Calculated properties

Compound & Symmetry & Case & Theory & Remark & Initial-state As 3d BE shift vs. pristine bulk (one atom, 3.2 Å from defect center) [eV] & Initial-state As 3d BE shift vs. pristine bulk (one atom, 3.4 Å from defect center) [eV] & Initial-state As 3d BE shift vs. pristine bulk (one atom, 3.5 Å from defect center) [eV] & Initial-state As 3d BE shift vs. pristine bulk (one atom at 4.0 Å from the defect center, lower-valued of 2 distinct environments there) [eV] & Initial-state As 3d core-level binding energy shift relative to the pristine crystal for an atom 4.0 Å from the defect center (higher value of 2 inequivalent site types at that distance) [eV] & Initial-state As 3d BE shift vs. pristine bulk (one atom, 4.2 Å from defect center) [eV] \\
\hline
CuAu-I ordered InGaAs2 & P-4m2 & Sn on In's site next to a vacancy of As, In and Ga in alternate (001) planes (the real alloy is mostly random), charge 0 & r2SCAN meta-GGA & such values missed their lab check; one k-point can split like atoms by about 0.3 eV & 0.17 & 0.05 & -0.02 & -0.05 & 0.07 & 0.23 \\